Calculations on a pair made of a Mn-for-Ga substitution and a Sc-for-Ga substitution (Mn_{Ga}–Sc_{Ga}) in GaN (gallium mononitride) (charge +1, spin 3/2, about Cs symmetry, nucleus: Ga with 4 N at 1.93 to 1.97 Å, 3.19 Å from the atom with the most spin, mean of 2 alike) with HSE06 (remark: the isotropic part lacks core polarization) yield a Fermi contact term for ⁶⁹Ga of 28.0 MHz and a ⁶⁹Ga anisotropic hyperfine parameter b (A∥ = a + 2b) of 1.97 MHz.
Calculations on a pair made of a N-for-O substitution and a Zn-for-Ga substitution (N_{O}–Zn_{Ga}) in monoclinic gallium sesquioxide (charge +2, spin 1, on the Ga site with 4 O at a mean 1.84 Å and the O site with 3 Ga at a mean 1.91 Å, about C1 symmetry, nucleus: Ga with 5 O at 1.89 to 2.04 Å, 2.44 Å from the atom with the most spin) with r2SCAN on HSE06 geometries (remark: the ground state is unsure; the isotropic part lacks core polarization; in a test radical the isotropic part was over 25% off the all-electron value) yield a Fermi contact term for ⁶⁹Ga of -9.92 MHz and a ⁶⁹Ga anisotropic hyperfine parameter b (A∥ = a + 2b) of 3.73 MHz.